First-principles data

We ran PET-MAD (a learned potential, grain ang: 16, relaxed ang: 12) on a Σ9(221) boundary in copper with oxygen atoms in interstices 1 and 2 and a third replacing the host atom at the tightly packed site and found that its E_seg per defect is -0.76 eV, its grain boundary energy (GBE) is -1.04 J m⁻² and its excess volume per unit area is 1.51 Å. We ran PET-MAD (a learned potential) on a Ru (10-13) grain boundary with C at interstitial site 1 and substitutional O at the tight site and found that its E_seg per defect is -0.726 eV, its grain boundary energy (GBE) is -0.421 J m⁻² and its excess volume per unit area is 0.903 Å. When a (11-23) ruthenium grain boundary with sulfur atoms occupying interstices 2 and 3 is calculated with PET-MAD (a learned potential, grain ang: 18, relaxed ang: 13), the E_seg per defect is -1.68 eV, the grain boundary energy (GBE) is -0.346 J m⁻² and the excess volume per unit area is 1.03 Å. We ran PET-MAD (a learned potential) on a (20-23) grain boundary in Ru with C in hole 1 and C in hole 3 and S for its roomy atom and its tight atom taken out and found that its E_seg per defect is -0.893 eV, its grain boundary energy (GBE) is 0.824 J m⁻² and its excess volume per unit area is 1.09 Å. We ran PET-MAD (a learned potential) on a (10-14) grain boundary in Ru, second form, with C in hole 2 and C in hole 3 and C for its tight atom and found that its E_seg per defect is -0.742 eV, its grain boundary energy (GBE) is 0.312 J m⁻² and its excess volume per unit area is 0.687 Å. We ran PET-MAD (a learned potential) on the O-doped Mo Σ17(530) grain boundary (interstitial site 1) and found that its E_seg per defect is -2.23 eV, its grain boundary energy (GBE) is 0.548 J m⁻² and its excess volume per unit area is 0.345 Å. We ran PET-MAD (a learned potential) on a Σ7(123) grain boundary in Mo with C in hole 1 and C in hole 3 and S for its tight atom and found that its E_seg per defect is -1.51 eV and its excess volume per unit area is 1.17 Å. When a Σ11(113) grain boundary in copper with sulfur replacing the host atom at the small-volume site is calculated with PET-MAD (a learned potential), the E_seg per defect is 0.145 eV and the excess volume per unit area is 1.61 Å. We ran PET-MAD (a learned potential) on a (20-21) ruthenium grain boundary with oxygen atoms occupying interstices 1 and 3 and found that its E_seg per defect is -1.28 eV, its grain boundary energy (GBE) is -0.886 J m⁻² and its excess volume per unit area is 0.620 Å. When a Ru (10-13) grain boundary with O at interstitial site 1 and substitutional S at the tight site is calculated with PET-MAD (a learned potential), the E_seg per defect is -0.705 eV, the grain boundary energy (GBE) is -0.391 J m⁻² and the excess volume per unit area is 0.988 Å. We ran PET-MAD (a learned potential) on a Σ5(210) boundary in Rh with co-segregated H (interstitial position 2) and Cl (open substitutional position) and found that its E_seg per defect is -1.00 eV and its excess volume per unit area is 1.91 Å. We ran r2SCAN meta-GGA on the Si-doped W Σ5(310) GB (tight-site substitution) and found that its E_seg per defect is -0.0260 eV, its excess volume per unit area is 1.14 Å and its specific resistance is 2.020 fΩ m². When a Σ19(116) grain boundary in Cu, second form, with C in hole 1 and C for its roomy atom is calculated with PET-MAD (a learned potential), the E_seg per defect is 0.282 eV, the grain boundary energy (GBE) is 1.05 J m⁻² and the excess volume per unit area is 0.663 Å. We ran PET-MAD (a learned potential) on the C-doped Mo Σ3(111) grain boundary (interstitial site 1, 2-fold supercell) and found that its E_seg per defect is -1.62 eV, its grain boundary energy (GBE) is 1.05 J m⁻² and its excess volume per unit area is 0.297 Å. When a Σ11(332) grain boundary in Cu with O in hole 2 and S for its tight atom is calculated with r2SCAN (relaxing), the E_seg per defect is -0.575 eV, the grain boundary energy (GBE) is 0.156 J m⁻², the excess volume per unit area is 0.969 Å and the specific resistance is 0.7428 fΩ m². We ran PET-MAD (a learned potential) on a Σ5(310) grain boundary in W with P at interstitial site 1 and substitutional S at the loose site (2-fold supercell) and found that its E_seg per defect is -2.45 eV and its excess volume per unit area is 1.11 Å.